crystal & system & method & remark & result \\
\hline
non-crystalline In–Ga–Zn oxide with [In]:[Ga]:[Zn] = 1:3:2 & O atom (of those within 4 Å) whose 1s level changes most at an O vacancy holding one H (charge -1; with two electrons trapped on metals) & HSE06 ΔSCF on r²SCAN geometries & not checked against measurements; a learned potential made the glass; some sites may ionize in a larger cell; some sites aren't minima in HSE06; some sites include a lasting rearrangement of the glass; most sites are probably less stable than at charge +1 & O 1s binding energy shift scatter (1σ, 26 sites) 0.43 eV \\
clean (110)-oriented GaAs surface & Al atom (bonded to 3 C, and to As of the surface) of intact adsorbed AlMe3, coverage 0.74 per nm² & r²SCAN ΔSCF on r²SCAN+rVV10 geometries & its lab check passed, but had no case like this; its calibration, in a metal, may not carry over & BE(Al 2p3/2) relative to E_vac of the surface prior to adsorption (single-line experimental calibration) 78.17 eV \\
amorphous In-Ga-Zn oxide (In:Ga:Zn = 2:1:1) & Ga atom (bonded to 4 O; 3.49 Å from the defect) at an O vacancy (charge 0; the missing O was bonded to 3 In and 1 Zn; nearest metals In at 1.8 Å, Zn at 2.1 Å, In at 2.3 Å, In at 2.3 Å and Ga at 3.3 Å) & r2SCAN & such values missed their lab check; a learned potential made the glass & NQCC C_Q for Ga-71 17.7 MHz; quadrupole asymmetry parameter η 0.20 \\
bilayer of GaSe-type Ga2SSe (Se-Ga-Ga-S from the bottom) on GaS midway between AbbA BaaB and AbbA CbbC stacking & sites lettered from the bottom, anions in capitals, strained to a common lattice & LDA & not checked against measurements & ΔE w.r.t. AbbA BaaB stacking 14.10 meV per unit cell; vertical distance between the nearest atomic planes of adjacent layers 3.227 Å; potential step (top vacuum minus bottom vacuum) -204.5 mV \\
gas-phase protolysis TiCpCl3 + N2H4 → Ti(NH2NH)CpCl2 + HCl & - & transition-state theory with Eckart tunneling on ωB97M-V//ωB97X-D3(BJ) & this method missed its lab check on rates; one step's saddle wasn't found in DFT & log10 of the reaction efficiency k/k_coll at 100 °C in the high-pressure limit -7.9; log10 of the reaction efficiency k/k_coll at 200 °C in the high-pressure limit -7.7; log10 of the reaction efficiency k/k_coll at 300 °C in the high-pressure limit -7.6; log10 of the reaction efficiency k/k_coll at 400 °C in the high-pressure limit -7.5 \\
Si on C's site near the interface of nitrided SiO2 on the polar faces of 4H-SiC & 3.1 Å into the 4H-SiC from interface 2, the C face, (000-1), of 4H-SiC against nitrided SiO2, at a site bonded to 4 Si & TASK & one site in one model; a metastable level in HSE06; includes a wider rearrangement of the stack; not converged with the cell's size; a broken-symmetry spin state; the same calculation in HSE06 missed its lab check & (+3/+2) charge transition level above the VBM of 4H-SiC 0.19 eV \\
(0001) surface of β-Si3N4 covered with NH2 (6.0 nm⁻²) and NH (6.0 nm⁻²) & reaction Ga-N-H* + SiH2I2 → Ga-N-SiH2I* + HI (next cycle's ligand exchange; following N-H* + GaMe3 → N-GaMe2* + CH4 and then N-GaMe2* + NH3 → N-GaMe(NH2)* + CH4 and then N-GaMe(NH2)* + NH3 → N-Ga(NH2)2* + CH4; the grafted Ga is bonded to one N and one NH2 of the surface), 1.50 nm² cell & HSE06-D3(BJ)//r²SCAN+rVV10 & - & calculated E_LUMO − E_HOMO of the thin slab before the step (surface states counted) 4.24 eV; top of the slab's occupied states referenced to vacuum before the step -5.10 eV; energy of the slab's lowest unoccupied state relative to the vacuum level before reaction -0.86 eV; calculated thin-slab band gap including surface states after the reaction and removal of any gaseous product 4.37 eV; vacuum-aligned highest occupied eigenvalue of the slab in the final state without any gas-phase product -5.46 eV; vacuum-referenced LUMO level of the slab after the step and desorption of any gaseous product -1.09 eV \\
F dopant at the O site of amorphous In-Ga-O with cation ratio In:Ga = 1:1 & at an O site originally bonded to Ga at 1.82 Å, In at 2.03 Å, Ga at 2.11 Å & HSE06 (relaxed in HSE06) & a learned potential made the glass; not checked against measurements; one site in one model & Fermi level, counted upwards from the conduction band minimum, at which the ion takes two electrons and parts into a neutral O vacancy and a distant ion (charge +1) 0.37 eV \\